formula, case, method, remark, quadrupole coupling C_Q of ¹⁷O [MHz]
a-InGaZnO₄ at a low density of 5.24 g/cm³, "O atom (bonded to 2 In and 2 Zn at 1.99 to 2.26 Å), defect-free, quenched sample 1", HSE06 on r2SCAN geometries, such values missed their lab check; a learned potential made the glass, -1.68